Simulation summary

HSE06 run on ordered Hg0.8Cd0.2S (space group R3m, no. 160), on the lattice of Hg4ZnS5 finished: calculated VBM–CBM gap = 0.69 eV